Computed values

amorphous indium tungsten oxide (In:W = 14:1 in atomic ratio) with interstitial hydrogen, independent structural model 6 with 156 atoms
functional: HISS + transition-state theory with r2SCAN prefactors
remark: a learned potential made the glass; the activation energy is too high, to judge by measurements on In-Ga-Zn oxides
Arrhenius activation energy of the defect diffusivity (q = +1, 100–400 °C): 1.56 eV
log₁₀(D₀ / cm² s⁻¹) for charge state +1, 100–400 °C: -1.1

H_i in amorphous SnO2, independent structural model 2 with 156 atoms
functional: DD-PBE0 + transition-state theory with r2SCAN prefactors
remark: a learned potential made the glass; the activation energy is too high, to judge by measurements on In-Ga-Zn oxides
Arrhenius activation energy of the defect diffusivity (q = +1, 100–400 °C): 1.61 eV
log₁₀(D₀ / cm² s⁻¹) for charge state +1, 100–400 °C: -0.8